According to r2SCAN+rVV10, a (1 0 2) slab of orthorhombic RbAuS in #63 (remark: perhaps lowered by a distortion) has a surface formation energy of 0.35 J/m2.
According to DFT-r2SCAN, a (1 0 0) slab of cubic CaHo6Se8 in #225 has a surface formation energy of 0.56 J/m2.
According to r2SCAN+rVV10, a (0001) slab of rhombohedral Ba2NiZn in #160 has a surface formation energy of 0.30 J/m2.
According to DFT-r2SCAN, the (331) surface of MnGa2O4 in Fd-3m (remark: may be polar) has a surface formation energy of 1.60 J/m2.
According to DFT-r2SCAN, a (1 0 2) slab of tetragonal TiNb4Mo3 in #123 has a surface formation energy of 2.67 J/m2.
According to DFT-r2SCAN, a (2 3 1) slab of orthorhombic Na2ZnS2 in #72 (remark: perhaps lowered by a distortion) has a surface formation energy of 0.42 J/m2.
According to DFT-r2SCAN, a (11-21) slab of hexagonal Ta2CuGa3 in #194 has a surface formation energy of 1.85 J/m2.
At the DFT-r2SCAN level, the (10-11) surface of SrGe4O9 in P321 (remark: may be polar) shows a surface formation energy of 1.19 J/m2.
At the DFT-r2SCAN level, a (0 0 1) slab of orthorhombic ZrNb3 in #71 shows a surface formation energy of 2.06 J/m2.
At the r2SCAN+rVV10 level, a (10-14) slab of rhombohedral CaHfN2 in #166 shows a surface formation energy of 1.34 J/m2.
At the r2SCAN+rVV10 level, a (31-42) slab of rhombohedral thallium arsenic selenide in #160 shows a surface formation energy of 0.34 J/m2.
At the DFT-r2SCAN level, the (210) surface of C15 TaV2 in Fd-3m shows a surface formation energy of 2.99 J/m2.
According to DFT-r2SCAN, a (0 1 1) slab of orthorhombic RbTl3O5 in #62 (remark: may be polar) has a surface formation energy of 0.74 J/m2.
At the DFT-r2SCAN level, a (0 1 1) slab of orthorhombic CaSn2O4 in #74 shows a surface formation energy of 0.55 J/m2.
At the DFT-r2SCAN level, a (0 0 1) slab of orthorhombic BiScSe in #62 shows a surface formation energy of 0.35 J/m2.
At the DFT-PBEsol level, a (0 1 3) slab of orthorhombic YMg2In3 in #47 shows a surface formation energy of 0.75 J/m2.
At the DFT-PBEsol level, a (3 3 1) slab of CaF2-type nickel disilicide (spin polarisation off) shows a surface formation energy of 1.35 J/m2.
According to DFT-r2SCAN, a (1 0 0) slab of tetragonal Rh8Ir in #139 has a surface formation energy of 2.62 J/m2.
According to DFT-r2SCAN, a (1 0 1) slab of tetragonal BeAl2SiN4 in #121 has a surface formation energy of 3.06 J/m2.
According to DFT-r2SCAN, a (10-11) slab of rhombohedral La2(CN2)3 in #167 has a surface formation energy of 0.61 J/m2.
At the r2SCAN+rVV10 level, a (1 1 0) slab of orthorhombic Hg2CdTe2Se in #36 shows a surface formation energy of 0.26 J/m2.
According to r2SCAN+rVV10, a (11-22) slab of hexagonal antimony(V) chloride in #194 has a surface formation energy of 0.09 J/m2.
According to r2SCAN+rVV10, the (001) surface of Sc3HfO in P4/mmm has a surface formation energy of 1.47 J/m2.
At the r2SCAN+rVV10 level, a (1 1 0) slab of tetragonal BiThTe in #129 shows a surface formation energy of 0.77 J/m2.